HfMo7 (13-1) surface (space group C2/m)
functional: r²SCAN
WF: 3.78 eV

AlNiSc (211) surface (space group Imma), NM calculation
functional: r²SCAN
WF: 3.89 eV

Ga4O16Ti7 (10-17) surface (space group R-3m)
functional: r²SCAN
WF: 4.68 eV

Ga4Mn (110) surface (space group Im-3m)
functional: r²SCAN
WF: 3.90 eV

Ho3Pt2 (3-1-21) surface (space group R-3)
functional: r²SCAN
WF: 3.34 eV

NbOsTi4 (21-1) surface (space group C2/m)
functional: r²SCAN
WF: 3.58 eV

CaGe3Ni (110) surface (space group I4mm), NM calculation
functional: r²SCAN
WF: 4.04 eV

YPd3Ag2Hg (space group Cmmm), (010) surface
functional: r²SCAN
WF: 4.24 eV

rock-salt CZr (100) surface (space group Fm-3m)
functional: LDA
WF: 4.38 eV
experiment: CZr (Fm-3m): work function 3.8 eV

Cr2V (116) surface (space group I4/mmm)
functional: r²SCAN
WF: 3.95 eV

NiPr2Sn6 (130) surface (space group Cmmm), NM calculation
functional: r²SCAN
WF: 4.26 eV

SbTe3 (10-12) surface (space group P-3m1)
functional: r²SCAN+rVV10
WF: 4.82 eV